## monoclinic LaTiTa₃O₁₁ [C2]
r²SCAN results
calculated least direct gap slope with log volume: -2.41 eV
hydrostatic bulk modulus: 181 GPa